Simulation summary

r2SCANh run on LaHgGaTiO6 [Pc] finished: calculated band gap = 2.93 eV
HSE06+D3 run on orthorhombic RaSnSeS₂ [No. 63] finished: calculated band gap = 1.04 eV